Relaxed structures from a DFT study of randomly placed Mo atoms on Ni sites in NiSi (Pnma); 6.2 per 100 lattice sites, or 12% of the Ni sites

They can include metastable forms, forms that only their symmetry keeps from distorting, and reference structures, such as a clean host or a free molecule. Many lattices were held, and may come from another functional. Learned potentials proposed many of the starting structures, and made any amorphous part.

A periodic cell (12 Mo, 84 Ni and 96 Si atoms), relaxed in PBEsol with the lattice free:
192
Lattice="-0.0403 6.4178 -11.5391 -10.669 -6.4021 -5.797 -10.6182 6.3916 5.7173" pbc="T T T"
Ni -10.805 -0.917 -15.49
Si -12.358 0.807 -14.959
Si -14.243 2.44 -14.025
Si -8.975 2.326 -13.945
Ni -10.677 0.793 -13.383
Ni -15.971 4.024 -13.364
Ni -10.594 4.004 -13.336
Ni -5.374 4.002 -13.297
Ni -13.269 0.81 -12.724
Ni -13.221 4.022 -12.659
Ni -7.991 0.636 -12.625
Ni -7.995 4.006 -12.588
Si -11.666 -0.793 -12.004
Si -6.371 2.337 -12.014
Si -11.607 2.395 -12.029
Si -11.589 5.644 -12.028
Si -6.38 5.662 -12.014
Si -16.887 5.462 -11.891
Si -15.042 0.83 -11.255
Si -9.721 0.772 -11.156
Si -14.926 3.984 -11.159
Si -9.696 4.001 -11.116
Si -4.474 4.083 -11.102
Si -9.775 -2.46 -10.995
Ni -13.42 -0.682 -10.536
Ni -13.316 2.311 -10.538
Ni -8.044 2.378 -10.463
Ni -2.688 5.535 -10.483
Ni -18.765 5.55 -10.458
Ni -13.301 5.684 -10.477
Ni -8.091 5.658 -10.502
Ni -8.064 -0.716 -10.411
Ni -15.983 2.384 -9.894
Ni -10.701 -0.784 -9.757
Ni -10.674 2.389 -9.805
Ni -5.43 2.423 -9.782
Ni -15.969 5.487 -9.77
Ni -10.712 5.61 -9.81
Ni -5.378 5.793 -9.826
Mo -10.967 -4.077 -9.477
Si -17.764 3.933 -9.25
Si -12.331 3.995 -9.205
Si -7.038 4.069 -9.194
Si -12.461 -2.169 -9.099
Si -12.312 0.791 -9.109
Si -7.043 0.83 -9.073
Si -1.74 3.954 -9.066
Si -17.646 7.131 -9.139
Si -12.365 7.219 -9.065
Si -7.101 7.151 -9.039
Si -14.178 2.354 -8.368
Si -8.915 -0.763 -8.256
Si -14.353 -0.713 -8.272
Si -8.981 2.414 -8.256
Si -19.685 5.546 -8.331
Si -9.046 5.618 -8.287
Si -3.631 5.633 -8.311
Si -3.763 2.445 -8.229
Si -14.22 5.589 -8.243
Si -14.367 8.784 -8.243
Si -8.96 8.79 -8.229
Ni -10.644 -2.153 -7.57
Ni -10.6 0.77 -7.583
Ni -15.885 0.967 -7.61
Mo -15.953 3.903 -7.621
Ni -10.647 3.973 -7.642
Ni -5.369 4.128 -7.648
Ni -15.939 7.106 -7.597
Ni -5.284 7.146 -7.593
Ni -10.662 7.242 -7.61
Ni -5.381 0.796 -7.528
Ni -10.616 10.23 -7.548
Ni -7.948 -2.395 -6.971
Ni -7.996 4.071 -6.954
Ni -13.304 -2.374 -6.947
Ni -13.252 0.823 -6.904
Ni -7.949 0.857 -6.868
Ni -13.214 3.931 -6.943
Ni -2.677 4.027 -6.918
Ni -8.016 7.139 -6.9
Ni -13.29 7.189 -6.873
Ni -13.346 10.478 -6.888
Ni -7.944 10.457 -6.894
Mo -18.564 3.976 -6.841
Si -11.525 -3.89 -6.323
Si -6.338 2.507 -6.299
Si -11.643 5.588 -6.251
Si -6.315 8.776 -6.326
Si -6.386 -0.829 -6.247
Si -11.63 -0.721 -6.175
Si -11.593 2.38 -6.23
Si -6.348 5.659 -6.22
Si -11.719 8.79 -6.224
Si -11.518 11.87 -6.24
Si -1.011 2.528 -6.093
Si -16.864 5.646 -6.107
Si -16.895 2.282 -6.027
Si -14.976 -2.367 -5.486
Si -9.751 -2.292 -5.445
Si -9.658 4.063 -5.435
Si -4.467 4.173 -5.443
Si -14.98 7.216 -5.359
Si -9.724 7.179 -5.441
Si -9.685 10.311 -5.373
Si -14.977 0.748 -5.328
Si -9.616 0.839 -5.32
Si -4.565 0.82 -5.266
Si -14.944 3.947 -5.326
Si -9.857 -5.699 -5.161
Mo -8.068 -3.977 -4.772
Ni -8.002 2.492 -4.757
Ni -8.031 8.734 -4.818
Ni -13.446 8.908 -4.753
Ni -13.234 -3.938 -4.741
Ni -8.047 -0.924 -4.685
Ni -13.311 -0.776 -4.715
Ni -18.714 2.268 -4.665
Ni -13.322 2.285 -4.707
Ni -2.905 2.748 -4.727
Ni -13.395 5.581 -4.736
Ni -8.012 5.695 -4.674
Ni -5.45 2.541 -4.065
Ni -10.738 8.697 -4.059
Ni -10.699 -3.915 -3.997
Ni -16.008 -0.924 -4.042
Ni -5.468 -0.896 -4.036
Ni -10.64 -0.757 -3.976
Ni -10.647 2.495 -4.047
Ni -15.979 5.644 -3.996
Ni -5.413 5.722 -4.015
Si -2.216 0.798 -3.92
Ni -15.938 2.344 -3.91
Mo -10.77 5.614 -3.892
Si -17.662 3.987 -3.487
Si -7.023 0.797 -3.445
Si -12.41 3.877 -3.368
Si -12.479 7.329 -3.353
Si -12.281 -2.353 -3.345
Si -17.614 0.773 -3.294
Si -12.292 0.787 -3.319
Si -7.04 4.104 -3.317
Si -6.997 7.303 -3.309
Si -7.055 -2.412 -3.187
Si -3.714 -0.944 -2.6
Si -8.887 2.448 -2.577
Si -3.756 2.496 -2.55
Si -14.272 5.643 -2.573
Si -8.998 8.802 -2.591
Si -14.261 -0.898 -2.55
Si -19.561 2.378 -2.461
Si -8.921 -0.771 -2.431
Si -14.246 2.361 -2.378
Si -8.921 5.634 -2.38
Ni -5.281 0.676 -1.96
Ni -15.94 4.09 -1.969
Ni -10.54 0.836 -1.877
Ni -5.242 4.118 -1.861
Ni -15.862 0.663 -1.81
Ni -10.556 3.863 -1.803
Ni -10.619 7.358 -1.811
Ni -10.66 10.379 -1.81
Ni -21.049 0.736 -1.624
Mo -2.395 0.765 -1.438
Ni -13.252 4.116 -1.254
Ni -13.286 0.628 -1.184
Ni -7.916 0.918 -1.172
Ni -7.981 7.315 -1.112
Mo -13.283 7.192 -0.987
Mo -18.475 0.77 -0.936
Mo -7.807 3.947 -0.93
Si -6.113 2.255 -0.579
Si -16.745 2.474 -0.631
Si -11.59 2.34 -0.534
Si -11.508 5.524 -0.539
Si -6.249 5.796 -0.456
Si -15.102 4.023 0.206
Si -4.178 0.804 0.27
Si -15.064 0.661 0.403
Si -9.675 0.813 0.351
Si -9.78 7.253 0.364
Si -9.718 4.03 0.495
Mo -13.431 2.358 0.933
Ni -13.42 5.212 0.985
Ni -8.078 2.26 1.138
Ni -8.049 5.784 1.09
Ni -16.058 2.442 1.698
Ni -10.652 2.383 1.765
Mo -5.365 2.39 1.755
Mo -10.888 5.699 1.947
Si -7.096 4.043 2.356
Si -12.353 3.813 2.54
Si -8.909 5.56 3.291

A periodic cell (12 Mo, 84 Ni and 96 Si atoms), relaxed in PBEsol with the lattice free:
192
Lattice="-0.0058 -0.0162 -11.5789 -10.6631 -9.5339 -0.0189 -10.6586 9.5298 0.0088" pbc="T T T"
Si -9.658 -5.612 -11.258
Si -20.333 0.765 -11.271
Si -14.998 -5.476 -11.17
Si -4.321 -2.472 -11.166
Si -15.024 -2.346 -11.24
Si -4.362 0.715 -11.181
Si -14.987 0.775 -11.24
Si -9.795 0.751 -11.186
Si -15.043 3.93 -11.156
Si -9.751 4.048 -11.218
Si -9.668 -2.455 -11.116
Si -9.656 7.154 -11.096
Mo -8.008 2.373 -10.678
Ni -8.037 -0.667 -10.576
Ni -13.33 2.435 -10.555
Ni -8.065 -4.072 -10.517
Ni -13.362 -3.899 -10.481
Ni -13.347 -0.864 -10.469
Ni -18.749 -0.759 -10.455
Ni -2.704 -0.848 -10.544
Ni -18.702 2.319 -10.518
Ni -2.779 2.325 -10.49
Ni -8.057 5.442 -10.471
Ni -13.331 5.501 -10.366
Ni -10.757 -0.865 -9.854
Ni -5.292 2.391 -9.906
Ni -10.705 2.45 -9.89
Ni -10.705 -4.132 -9.834
Ni -15.995 -3.845 -9.761
Ni -5.341 -0.951 -9.819
Ni -16.063 2.295 -9.833
Ni -10.661 8.83 -9.778
Mo -10.756 -7.183 -9.742
Mo -16.088 -0.754 -9.672
Ni -10.738 5.536 -9.742
Mo -5.401 -3.997 -9.577
Si -12.369 0.809 -9.25
Si -7.138 -2.312 -9.222
Si -6.881 0.772 -9.18
Si -7.079 -5.708 -9.125
Si -12.481 -5.543 -9.143
Si -17.774 -2.473 -9.128
Si -12.332 -2.401 -9.069
Si -1.761 0.706 -9.114
Si -6.975 3.948 -9.062
Si -12.32 7.162 -9.104
Si -17.77 0.868 -9.011
Si -12.311 3.895 -9.039
Si -8.937 -0.764 -8.457
Si -3.584 -0.842 -8.364
Si -14.264 2.336 -8.396
Si -9.044 -3.985 -8.33
Si -3.721 2.301 -8.278
Si -8.835 2.366 -8.345
Si -9.002 5.441 -8.253
Si -8.96 -7.134 -8.182
Si -14.285 -3.922 -8.206
Si -19.63 -0.799 -8.229
Si -14.241 -0.732 -8.197
Si -14.22 5.502 -7.994
Ni -5.217 3.993 -7.651
Ni -10.703 -5.547 -7.612
Ni -15.973 -2.365 -7.554
Ni -10.627 -2.193 -7.563
Ni -5.247 0.583 -7.632
Mo -10.598 0.797 -7.64
Ni -15.935 3.704 -7.566
Ni -10.608 7.177 -7.612
Ni -10.661 -8.818 -7.544
Ni -5.278 -2.194 -7.507
Ni -15.942 0.954 -7.526
Ni -10.575 3.774 -7.506
Ni -13.341 -5.66 -6.995
Ni -7.947 -5.502 -6.972
Ni -13.296 -2.293 -6.891
Ni -2.611 -2.268 -6.922
Ni -7.894 0.681 -6.897
Ni -2.637 0.733 -6.914
Ni -13.301 0.886 -6.903
Ni -13.242 3.748 -6.897
Ni -8.024 7.05 -6.927
Mo -7.938 -2.386 -6.84
Ni -18.652 0.804 -6.84
Mo -7.837 3.897 -6.648
Si -6.08 -4.063 -6.417
Si -11.667 -7.168 -6.286
Si -11.622 -3.929 -6.349
Si -16.975 -0.744 -6.299
Si -6.188 2.154 -6.304
Si -11.564 5.497 -6.336
Si -16.934 -3.872 -6.245
Si -0.963 -0.81 -6.191
Si -11.709 -0.731 -6.102
Si -17.023 2.368 -6.113
Si -6.267 -0.722 -6.027
Si -11.601 2.332 -6.037
Si -9.778 -5.582 -5.483
Si -4.406 3.872 -5.508
Si -20.357 0.79 -5.358
Si -14.924 0.84 -5.365
Si -15.08 3.796 -5.37
Si -9.757 7.165 -5.416
Si -15.156 -2.344 -5.331
Si -9.876 -2.278 -5.295
Si -4.414 -2.241 -5.33
Si -9.673 0.755 -5.315
Si -4.199 0.803 -5.317
Si -9.74 3.917 -5.186
Mo -13.404 -3.992 -4.768
Mo -8.02 -3.936 -4.812
Ni -18.732 -0.844 -4.785
Mo -13.429 5.546 -4.833
Ni -13.316 -7.014 -4.682
Ni -8.105 -7.031 -4.704
Ni -2.646 -0.907 -4.666
Ni -8.128 5.718 -4.699
Ni -13.414 -0.937 -4.637
Ni -8.098 -0.892 -4.608
Ni -13.344 2.502 -4.615
Ni -8.139 2.255 -4.493
Ni -16.102 -4.18 -4.108
Ni -5.393 -4.009 -4.079
Ni -16.055 -0.62 -4.082
Ni -10.694 -7.173 -4.025
Ni -10.65 -4.009 -4.019
Ni -10.73 5.611 -4.012
Ni -10.72 8.728 -3.99
Ni -10.765 -0.731 -3.884
Ni -5.303 -0.639 -3.912
Ni -16.053 2.261 -3.93
Mo -5.484 2.378 -3.914
Ni -10.691 2.317 -3.839
Si -17.706 -2.353 -3.443
Si -17.774 0.788 -3.388
Si -1.7 0.805 -3.375
Si -12.268 -5.561 -3.272
Si -6.978 -5.597 -3.288
Si -12.296 -2.431 -3.269
Si -6.936 -2.365 -3.272
Si -12.415 0.801 -3.338
Si -7.19 4.078 -3.327
Si -7.11 0.649 -3.214
Si -12.351 4.018 -3.241
Si -12.358 7.105 -3.24
Si -8.981 -7.165 -2.474
Si -8.931 -3.93 -2.466
Si -19.652 -0.84 -2.536
Si -14.254 -0.679 -2.473
Si -14.336 5.548 -2.495
Si -9.016 5.656 -2.532
Si -14.136 -4.114 -2.413
Si -9 -0.854 -2.431
Si -3.561 -0.793 -2.438
Si -14.331 2.384 -2.427
Si -3.631 2.425 -2.41
Si -8.988 2.393 -2.263
Mo -15.853 -2.437 -2.009
Ni -10.628 -8.806 -1.881
Ni -10.554 -5.55 -1.836
Ni -10.622 -2.397 -1.768
Ni -5.26 -2.372 -1.781
Ni -16.011 0.712 -1.848
Ni -5.234 0.7 -1.772
Ni -10.686 0.754 -1.769
Ni -15.956 3.958 -1.784
Ni -10.659 4.085 -1.794
Ni -5.314 4.194 -1.789
Ni -10.642 7.165 -1.763
Ni -18.626 0.708 -1.173
Ni -8.004 4.166 -1.163
Ni -7.922 -5.569 -1.123
Ni -18.654 -2.375 -1.14
Ni -13.21 -2.344 -1.102
Ni -7.995 0.679 -1.125
Ni -13.255 0.84 -1.096
Ni -2.595 0.838 -1.113
Ni -13.331 4.01 -1.069
Ni -13.296 7.107 -1.07
Ni -13.2 -5.677 -1.033
Ni -7.942 -2.394 -1.041
Si -6.194 2.444 -0.657
Si -11.578 -7.203 -0.469
Si -11.657 -3.989 -0.456
Si -16.988 2.312 -0.473
Si -11.634 2.445 -0.503
Si -6.277 -3.984 -0.394
Si -16.951 -0.843 -0.413
Si -11.638 -0.822 -0.406
Si -6.279 -0.805 -0.427
Si -0.988 -0.794 -0.435
Si -11.663 5.596 -0.365
Si -6.304 5.635 -0.343

A periodic cell (12 Mo, 84 Ni and 96 Si atoms), relaxed in PBEsol with the lattice free:
192
Lattice="5.3816 0.0552 -11.5941 10.7924 6.2548 5.7766 5.3778 -12.5359 0.0654" pbc="T T T"
Si 6.324 -2.577 -11.08
Si 11.658 -11.576 -10.969
Ni 8.133 -3.833 -10.452
Ni 8.077 -7.079 -10.435
Ni 10.75 -9.915 -9.77
Ni 10.758 -3.812 -9.807
Ni 10.745 -7.05 -9.747
Ni 5.301 -0.921 -9.742
Si 14.415 -8.502 -9.076
Si 9.099 -5.441 -9.121
Si 8.999 0.799 -9.125
Si 9.056 -8.56 -8.997
Si 9.055 -2.306 -9.044
Si 12.424 -3.824 -8.307
Si 7.142 -0.871 -8.251
Si 12.388 -0.722 -8.319
Si 12.546 -10.028 -8.242
Si 7.146 -6.996 -8.239
Si 12.452 -6.974 -8.213
Si 7.104 -3.928 -8.234
Si 12.156 2.114 -8.199
Mo 5.45 0.857 -7.776
Ni 16.123 -8.525 -7.61
Ni 16.174 -5.497 -7.561
Ni 10.778 -5.434 -7.601
Ni 10.74 -2.264 -7.55
Ni 10.606 0.637 -7.568
Ni 10.804 -8.627 -7.534
Ni 5.429 -2.327 -7.519
Mo 13.542 3.742 -7.136
Ni 8.11 -8.589 -6.852
Ni 8.149 -5.438 -6.861
Ni 13.476 -5.342 -6.893
Ni 8.104 0.836 -6.919
Ni 13.521 -8.507 -6.841
Ni 8.109 -2.428 -6.818
Mo 13.534 -2.262 -6.803
Ni 13.455 0.727 -6.805
Mo 19.014 -5.562 -6.711
Si 9.756 2.385 -6.274
Si 9.791 -7.016 -6.198
Si 15.219 -3.939 -6.154
Si 4.384 -0.741 -6.215
Si 9.774 -10.121 -6.131
Si 15.162 -6.981 -6.147
Si 9.806 -3.892 -6.137
Si 9.674 -0.8 -6.119
Si 15.272 -0.631 -6.136
Si 15.24 2.255 -6.115
Si 15.262 5.301 -6.067
Si 11.752 3.92 -5.513
Si 6.348 -8.595 -5.38
Si 6.408 -5.49 -5.384
Si 11.765 -5.401 -5.402
Si 6.305 0.847 -5.436
Si 17.304 0.796 -5.352
Si 11.771 -8.542 -5.337
Si 17.114 -5.455 -5.329
Si 6.368 -2.354 -5.298
Si 11.72 -2.305 -5.302
Si 17.112 -2.304 -5.311
Si 11.667 0.808 -5.317
Ni 7.991 2.356 -4.783
Ni 8.028 -10.086 -4.672
Ni 8.015 -7.079 -4.717
Ni 13.38 -6.97 -4.668
Ni 18.831 -3.711 -4.671
Ni 2.742 -0.749 -4.671
Ni 7.933 -0.659 -4.719
Ni 13.435 2.292 -4.655
Ni 7.991 -3.943 -4.624
Ni 13.44 -3.928 -4.563
Ni 13.435 -0.633 -4.639
Ni 13.469 5.269 -4.616
Ni 10.691 -10.113 -3.96
Ni 5.38 -7.013 -3.978
Ni 10.763 -6.93 -4.003
Ni 5.42 -4.008 -3.956
Ni 10.653 -0.809 -3.965
Ni 5.316 -0.707 -3.998
Ni 10.716 2.498 -4.025
Ni 16.071 -3.962 -3.938
Ni 16.193 -0.64 -3.947
Ni 16.151 2.174 -3.885
Mo 16.104 -7.086 -3.835
Mo 10.653 -3.881 -3.79
Si 19.784 -5.44 -3.536
Si 3.764 -2.385 -3.374
Si 14.47 -2.255 -3.361
Si 9.075 0.876 -3.351
Si 9.064 -8.556 -3.31
Si 8.962 -5.57 -3.265
Si 8.91 -2.215 -3.305
Si 3.672 0.897 -3.336
Si 14.362 -8.652 -3.246
Si 14.402 -5.462 -3.173
Si 14.438 0.79 -3.212
Si 14.5 3.789 -3.245
Si 7.03 2.457 -2.595
Si 6.99 -10.182 -2.472
Si 7.111 -7.066 -2.483
Si 17.89 -3.855 -2.529
Si 7.022 -0.701 -2.528
Si 12.46 -0.725 -2.519
Si 12.469 2.337 -2.466
Si 12.47 -7.064 -2.439
Si 7.086 -3.883 -2.386
Si 1.926 -0.704 -2.408
Si 17.994 -7.104 -2.339
Si 12.527 -3.887 -2.278
Ni 5.466 -8.518 -1.783
Ni 10.724 -8.531 -1.792
Ni 5.431 -5.566 -1.758
Ni 10.713 -5.65 -1.784
Ni 16.317 -5.413 -1.762
Ni 5.432 -2.355 -1.829
Ni 16.23 -2.256 -1.844
Ni 10.721 -2.122 -1.778
Ni 16.237 0.731 -1.755
Ni 10.823 0.819 -1.782
Ni 5.384 0.885 -1.823
Ni 10.879 3.861 -1.723
Ni 2.871 -2.513 -1.195
Ni 8.072 -8.667 -1.098
Ni 13.495 -8.68 -1.066
Ni 13.515 -5.556 -1.074
Ni 8.043 -5.505 -1.076
Ni 18.936 -5.389 -1.143
Ni 8.076 -2.159 -1.094
Ni 13.546 -2.192 -1.14
Ni 2.728 1.006 -1.126
Ni 13.512 0.756 -1.049
Mo 8.112 0.939 -1.037
Ni 13.559 3.845 -1.02
Si 9.743 -3.871 -0.558
Si 15.255 -3.87 -0.509
Si 4.406 -0.77 -0.55
Si 9.77 -10.094 -0.382
Si 9.673 -7.067 -0.366
Si 15.251 -7.019 -0.432
Si 4.476 -3.942 -0.41
Si 15.211 -0.781 -0.373
Si 15.237 2.319 -0.403
Si 4.401 -7.076 -0.346
Si 9.794 -0.687 -0.284
Si 9.935 2.413 -0.298
Si 11.637 -5.55 0.288
Si 17.253 -5.42 0.35
Si 11.707 -2.202 0.279
Si 6.396 -8.59 0.407
Si 11.655 -8.518 0.418
Si 6.407 -2.3 0.415
Si 6.2 0.815 0.434
Si 6.357 -5.489 0.469
Si 11.836 0.71 0.486
Si 11.828 3.939 0.507
Mo 2.533 -0.85 0.933
Ni 13.396 -6.988 0.989
Mo 13.389 -3.91 1.007
Ni 7.976 -7.05 1.13
Ni 8.001 -3.911 1.053
Ni 13.492 -0.911 1.131
Ni 7.946 -0.579 1.149
Ni 13.506 2.301 1.068
Ni 8.071 -10.182 1.164
Mo 8.003 2.481 1.274
Ni 16.173 -3.947 1.747
Ni 5.275 -0.834 1.747
Ni 10.649 -6.941 1.813
Ni 16.364 -6.846 1.829
Mo 10.716 -3.843 1.828
Ni 10.837 2.275 1.803
Ni 5.227 2.383 1.755
Ni 10.782 -0.829 1.883
Si 9.324 4.244 2.297
Si 8.954 -2.214 2.441
Si 8.982 -5.483 2.515
Si 14.528 -5.49 2.547
Si 14.508 0.699 2.468
Si 14.527 -2.393 2.564
Si 9.13 0.778 2.663
Si 12.461 -7.054 3.221
Si 12.678 2.178 3.217
Si 12.545 -3.974 3.41
Si 12.538 -0.877 3.369
Mo 11.043 3.841 3.934
Ni 10.984 0.807 4.033
Ni 10.835 -2.325 4.106
Ni 16.31 -5.646 4.176
Ni 13.616 0.732 4.725
Ni 13.534 -2.416 4.776
Si 15.28 -3.864 5.39
